DFT results

Task: estimate the DFT (LDA) result for InAlPSb [R3m] (+3% biaxial strain in the (0001) plane).
Answer: D(E) averaged from about 0.2 eV below to about 0.2 eV above EF 0.050 states/eV per atom, strain energy 16.30 meV atom⁻¹ and average in-plane stress (tensile positive) 3.199 GPa

Q: What does DFT-r2SCAN give for In₄P₂NSb [R3m] (+1% biaxial strain in the (0001) plane, other dimensions held)?
A: The D(E) averaged from about 0.2 eV below to about 0.2 eV above EF is 0.105 states/eV per atom, the strain energy is 1.974 meV atom⁻¹ and the average in-plane stress (tensile positive) is 1.393 GPa.

Task: estimate the optB88-vdW result for Nb₃C₂ [P6₃/mmc].
Answer: D(E) averaged from about 0.2 eV below to about 0.2 eV above EF 0.679 states/eV per atom

Q: What does DFT-PBEsol give for Ni₂AuAg [Pmm2] (-1% uniaxial strain along [100])?
A: The D(E) averaged from about 0.2 eV below to about 0.2 eV above EF is 1.170 states/eV per atom, the average vF is 2.368 10⁵ m/s, the spin polarization around the Fermi energy is -59.70 %, the maximum spin magnetic moment on a single atom is 0.352 Bohr magnetons, the strain energy is 0.769 meV atom⁻¹ and the uniaxial stress (+ tensile, − compressive) is -1.688 GPa.

Q: What does DFT-PBE give for W₄MoN₅ [Cm] (at 4 GPa)?
A: The D(E) averaged from about 0.2 eV below to about 0.2 eV above EF is 0.535 states/eV per atom.

Task: estimate the DFT-PBEsol result for BaNi₂GeSi [I4mm].
Answer: D(E) averaged from about 0.2 eV below to about 0.2 eV above EF 0.585 states/eV per atom

Task: estimate the AM05 result for MoZrN₂ [P4/mmm] (on the lattice of HfZrN2).
Answer: D(E) averaged from about 0.2 eV below to about 0.2 eV above EF 0.702 states/eV per atom and average vF 4.845 10⁵ m/s

Task: estimate the DFT-PBEsol result for Co₃Ni₃Cd₂C₂ [P4mm].
Answer: D(E) averaged from about 0.2 eV below to about 0.2 eV above EF 0.768 states/eV per atom, spin polarization around the Fermi energy 7.67 % and maximum spin magnetic moment on a single atom 0.295 Bohr magnetons

Q: What does revPBE give for TaNbN2 [Pmm2] (at 15 GPa)?
A: The D(E) averaged from about 0.2 eV below to about 0.2 eV above EF is 0.058 states/eV per atom.

Task: estimate the DFT (LDA) result for a sheet of Nb₃WS₄Se₄ (+1% uniaxial strain in its plane, at right angles to a shortest lattice vector).
Answer: D(E) averaged from about 0.2 eV below to about 0.2 eV above EF 0.623 states/eV per atom, strain energy 0.834 meV atom⁻¹ and uniaxial stress (tension positive) 1.020 N/m

Task: estimate the PBE+U result for Bi2RuAlO6 [P4/mmm] (at 8 GPa).
Answer: D(E) averaged from about 0.2 eV below to about 0.2 eV above EF 0.327 states/eV per atom, spin polarization around the Fermi energy -15.13 % and maximum spin magnetic moment on a single atom 0.742 Bohr magnetons

Task: estimate the DFT-PBE result for C15 NbCo2 [Fd-3m] (-2.25% biaxial strain in the (110) plane, other dimensions held).
Answer: D(E) averaged from about 0.2 eV below to about 0.2 eV above EF 1.529 states/eV per atom, strain energy 24.27 meV atom⁻¹ and average in-plane stress (tensile positive) -14.07 GPa

Q: What does RPBE give for MnHgS2 [P-4m2] (remark: not the ground state; doubtful)?
A: The D(E) averaged from about 0.2 eV below to about 0.2 eV above EF is 0.019 states/eV per atom.

Task: estimate the DFT-PBE result for BaTiGe [P4/nmm] (+0.8% biaxial strain in the (001) plane).
Answer: D(E) averaged from about 0.2 eV below to about 0.2 eV above EF 1.402 states/eV per atom, strain energy 0.818 meV atom⁻¹ and average in-plane stress (tensile positive) 0.556 GPa

Q: What does DFT (LDA) give for ZrTiN₂ [R3̄m]?
A: The D(E) averaged from about 0.2 eV below to about 0.2 eV above EF is 0.389 states/eV per atom and the average vF is 6.735 10⁵ m/s.

Q: What does LAK give for rutile WO₂ [P4₂/mnm]?
A: The D(E) averaged from about 0.2 eV below to about 0.2 eV above EF is 0.265 states/eV per atom.